Calculated properties

## wurtzite Al<sub>0.67</sub>Sc<sub>0.33</sub>N co-doped with Mg (2.08% of cation sites) and Ti (2.08% of cation sites), σ = 0, monodomain, single SQS configuration, Al<sub>30</sub>Sc<sub>16</sub>TiMgN<sub>48</sub>
PBEsol results
remark: not checked against measurements
piezoelectric constant e33: 2.83 C/m²
piezoelectric constant e31: -0.76 C/m²
piezoelectric constant e15: -0.23 C/m²
piezoelectric constant e31,f of a clamped film: -2.93 C/m²

## (001)-(2×1) surface of Si, clean away from the reaction site, reaction SiH2* → Si* + H2(g) (elimination from an adsorbed fragment; the group's H leaves with one of its own H atoms) bridging the two atoms of one dimer (Si and Si), lateral cell area of 2.36 nm²
r²SCAN+rVV10 results
remark: not checked against measurements
reaction energy (to the separated products): 1.74 eV
reaction energy (to the adsorbed products, before desorption): 1.69 eV
desorption energy of the gaseous product: 0.05 eV

## electron-impact fragmentation of AlCl<sub>2</sub> gas into the cation AlCl⁺ and the atomic anion Cl⁻
B2GP-PLYP-D3(BJ)//ωB97X-D3(BJ) results
remark: not checked against measurements
thermochemical threshold energy at 0 K: 8.62 eV

## OH⁻-mediated Ga–O bond scission in the Ga<sub>2</sub>O<sub>3</sub> model cluster GaF<sub>2</sub>(H<sub>2</sub>O)-OGa(OH)<sub>2</sub>(H<sub>2</sub>O) in water, 3 additional explicit water molecules, 1 M etchant, hydrolysis
ωB97M-V/SMD//B3LYP-D4 results
remark: this method missed its lab check; the metal has fewer neighbors than in many solids, so may react far more easily than its film; the metal may hold too few waters; ωB97M-V's barriers on metals are below measured ones; forms with a further bridge, which can be much lower, were left out
gas-phase electronic part of the Gibbs energy barrier at 25 °C: 20.3 kJ/mol
continuum solvation part of the Gibbs energy barrier at 25 °C: 9.3 kJ/mol
zero-point part of the Gibbs energy barrier at 25 °C: -1.4 kJ/mol
thermal enthalpy part of the Gibbs energy barrier at 25 °C: -2.9 kJ/mol
entropic (-TΔS) part of the Gibbs energy barrier at 25 °C: 5.2 kJ/mol

## surface decomposition of CH<sub>3</sub>CNCH<sub>2</sub>* to CH<sub>2</sub>CNCH<sub>2</sub>* + H* on the Al termination of θ-CuAl<sub>2</sub>(001)
r²SCAN+rVV10//rev-vdW-DF2 results
remark: not checked against measurements; the surface itself rearranges
reaction energy (each species adsorbed separately): 0.16 eV

## gaseous HCOCl, name: formyl chloride
ωB97X-D3(BJ) results
Hirshfeld charge on the C atom: 0.15 e
Hirshfeld charge on the O atom: -0.20 e
Hirshfeld charge on the H atom: 0.09 e
Hirshfeld charge on the Cl atom: -0.03 e

## isolated neutral Ge–Xe atom pair, lowest of the calculated electronic states
scalar-relativistic r²SCAN results
energy of the next electron configuration found above the lowest (3 Å apart): 0.80 eV

## gas-phase dipolar dissociation e⁻ + MnCl(CO) → MnCl⁻ + CO⁺ + e⁻
CCSD(T)//ωB97X-D3(BJ) results
remark: not checked against measurements; spin-contaminated
thermochemical threshold energy at 0 K: 12.97 eV

## the gas-phase dissociative electron attachment e⁻ + SbH2(OMe) → SbH(OMe) + H⁻
r²SCAN-D4//ωB97X-D3(BJ) results
remark: not checked against measurements
thermochemical threshold energy at 0 K: 1.98 eV

## gas-phase electron-impact dissociative ionization e + C<sub>2</sub>H<sub>3</sub> → CH<sub>2</sub>⁺ + CH + 2e, parent molecule: vinyl radical
CCSD(T)//ωB97X-D3(BJ) results
remark: not checked against measurements
thermochemical threshold energy at 0 K: 17.33 eV

## amorphous Al<sub>2</sub>O<sub>3</sub> with 7.2×10¹⁴ OH/cm², reaction Mo(C6H6)2 → Mo(C6H6)* + C6H6 at a full inhibitor layer of acetic acid (bound by AcOH + OH* → C2H3O2* + H2O; 5.4 per nm²), less one molecule per cell,, slab cell with a surface area of 1.11 nm²
rev-vdW-DF2//r²SCAN+rVV10 results
remark: not checked against measurements; a structure isn't fully relaxed; one patch of a glass that a learned potential made; the reference layer relaxed to a lower form; the separated products may be too high; the slab has a lower form
reaction energy (from the separated reactants to the separated products): 2.18 eV

## isolated neutral Rh–Pb atom pair, lowest-energy state found, with respect to the isolated atoms
scalar-relativistic LDA results
remark: not checked against measurements
interaction energy (0.4 Å apart): 8212.1 eV
interaction energy (0.45 Å apart): 5732.7 eV
interaction energy (0.5 Å apart): 4128.5 eV
interaction energy (0.6 Å apart): 2295.4 eV
interaction energy (0.7 Å apart): 1325.7 eV
interaction energy (0.8 Å apart): 782.3 eV

## fluorinated m-ZrO<sub>2</sub>(-111), F areal density 18.0 × 10¹⁴ cm⁻², reaction Zr(C2H5)2* + F* + C2H6(g) → Zr(C2H5)3* + HF(g) at a top Zr atom (originally bonded to already come out onto the surface, 6.4 Å from its site, and has 6 F), with surface reconstruction, 1.33 nm² surface cell
ωB97M-V//r²SCAN+rVV10 results
remark: not checked against measurements; includes a rearrangement of the surface; the surface has many rebuilt forms, and lower ones may exist; the surface is metastable, as it has a lower form
reaction energy of the ligand's uptake: 2.91 eV

## ScAu (Pm-3m), r2SCAN structure
r2SCAN results
remark: the lattice has imaginary phonons at 295 K in one or more functionals
product ρλ of resistivity and mean free path (constant mean free path): 9.64 ×10⁻¹⁶ Ω m²

## a-InGaZnO<sub>4</sub> (cooling rate 270 K/ps), Zn atom (bonded to 5 O; 2.65 Å from the defect) at interstitial H (charge +1; as a hydroxyl; nearest metals Ga at 2.6 Å, Zn at 2.7 Å, In at 2.7 Å, In at 3.0 Å and In at 3.0 Å)
r2SCAN results
remark: such values missed their lab check; a learned potential made the glass; includes a lasting rearrangement of the glass
quadrupole coupling C_Q of ⁶⁷Zn: 16.6 MHz
field-gradient asymmetry η: 0.85

## the reactant complex of the gas-phase abstraction RuOF4 + SiCl3 → RuOF3 + SiCl3F, doublet
r²SCAN-D4//ωB97X-D3(BJ) results
remark: not checked against measurements
enthalpy at 298 K relative to the separated reactants: -16.9 kJ/mol

## WCl6 adsorbed on bare RuAl(110), coverage 1.00 per nm², intact
rev-vdW-DF2 results
remark: the same calculation in r2SCAN+rVV10 missed its lab check; at best metastable, as a reacted form is lower in r2SCAN+rVV10
adsorption energy (negative if bound): -2.72 eV

## the reaction Co(CO)(NO)* → Co(NO)* + CO* on Co/Si-terminated CoSi2(110)
rev-vdW-DF2 results
remark: this method missed its lab check; the surface itself rearranges; the saddle is mainly another motion than the bond's breaking
activation barrier from the adsorbed reactant: 0.12 eV

## Bi substituting for Cu at the Σ5 (310)[001] symmetric tilt grain boundary in fcc Cu, one Bi atom per 0.20 nm² of boundary, pulled along its normal at 0 K with the lateral lattice held, 40-site bicrystal 3.6 Å across at its narrowest with boundaries 12 Å apart, strain counted from the clean bicrystal's length, tension positive
RPBE results
remark: not fully relaxed
normal stress (at 21% strain): 6.4 GPa

## appearance of Cl⁺ from gaseous SbCl<sub>5</sub> under electron impact (co-products: SbCl<sub>4</sub> + 2 e⁻)
CCSD(T)//ωB97X-D3(BJ) results
remark: not checked against measurements
thermochemical threshold energy at 0 K: 15.44 eV

## HNEtMe adsorbed on α-cristobalite SiO2(101) with 2.4 OSiMe3 and 2.4 OH per nm², coverage 0.61 per nm², intact
r²SCAN+rVV10 results
remark: not checked against measurements; distant slab atoms move, so it may depend on the cell's size; one of several forms of this termination
adsorption energy (negative if bound): -0.72 eV

## silicon dangling bond with two Si neighbors and one O neighbor, near the interface between Si(001) and SiO<sub>2</sub>, 1.2 Å into the Si from interface 1, total charge 0, reaction: Si-H + H2O → Si-OH + H2
HISS results
remark: one path at one site in one model; the products have a lower arrangement; not checked against measurements
reverse barrier: 1.31 eV
reaction energy (final less initial state): 0.17 eV

## the reaction cyclo[CH2CH2CHCHCH]* → CpH* + H* on Ni/Si-terminated NiSi(111)
rev-vdW-DF2 results
C-H distance in the transition state (breaking bond): 1.81 Å
magnitude of the transition state's imaginary frequency (rigid slab): 806 cm-1
net Bader charge on the adsorbate in the transition state: -1.88 e
zero-point correction to the forward barrier: -0.17 eV

## gas-phase bond cleavage in HOI⁻ yielding IO + H⁻
ωB97M-V//ωB97X-D3(BJ) results
remark: not checked against measurements
dissociation energy at 0 K: 5.01 eV